DFT results

When the (100) GeMoSi surface in Pnma, No. 62 (slab thickness = 12.4 Å) is calculated with PBEsol, the electron work function is 4.98 eV.
We ran PBE+D4 on the (110) beta-strontium disilicide surface in I4₁/amd, No. 141 (slab thickness = 7.9 Å) and found that its electron work function is 3.33 eV.
When a (11-20) film of NbSiC2 (about 8 Å thick, with Ta for the outermost Nb) is calculated with r2SCAN, the electron work function is 4.14 eV.
Experiment gives WN (phase not stated) a work function of 5 eV. We ran RPBE on the (101̄0) tungsten mononitride surface in P6₃mc, No. 186 (slab thickness = 10.0 Å) and found that its electron work function is 4.62 eV.
We ran PBEsol on Sb substituting for S in a sheet of Nb2CS2 (12.5% Sb) (remark: doubtful) and found that its electron work function is 5.60 eV.
When the (100) Ge₂NiPd surface in Pmn2₁, No. 31 (slab thickness = 5.2 Å) is calculated with PBEsol, the electron work function is 4.47 eV.
We ran LDA on the (001) surface of Fe2Si in I4/mmm (17.6 Å film) and found that its electron work function is 4.56 eV.
When the (001) B1 manganous oxide surface (slab thickness = 10.8 Å) is calculated with PBEsol (remark: not the ground state), the electron work function is 3.09 eV.